Simulation summary

| crystal | space group | method | result |
|---|---|---|---|
| Fr2KSbH2F4 | I4/mmm | PET-MAD-S 1.6 (machine-learned potential) | ΔE_f -1.84 eV per atom |
| Sn2GeSiO8 | Cmmm | B1WC | theoretical bandgap 3.10 eV |
| Nb1 S4 Ti1 | P1̄ | rVV10 | mean atomic volume 19.7 Å³/atom |
| Au1 F6 Rb1 | R3̄ | BEEF-vdW | hole effective mass m_h* harmonically averaged over directions 4.891 m0; G_H 7.79 GPa; Young's modulus (Voigt–Reuss–Hill average) 20.35 GPa; elastic constant C11 33.56 GPa; elastic constant C12 12.19 GPa |